Calculated properties

According to r²SCAN, Lu7ThV8O24 (Pm) has a calculated band gap of 0.00 eV.
At the HSE level, AcAsS (P4mm) shows a calculated band gap of 0.56 eV.
According to r²SCAN, CsRh10Al8Te2 (I4/mmm) has a calculated band gap of 0.00 eV.
According to HSE, Be13C5N2 (R3m) has a calculated band gap of 1.29 eV.
According to HSE, RbNaNiAs2 (Cmcm) has a calculated band gap of 1.51 eV.
At the HSE level, β-P4S3I2 shows a calculated band gap of 2.43 eV.
At the HSE level, Ca4WO7 (P21) shows a calculated band gap of 4.49 eV.
At the an optimally tuned hybrid with spin-orbit coupling level, Mg2Cd2TeSe3 (C2) shows a calculated band gap of 3.00 eV.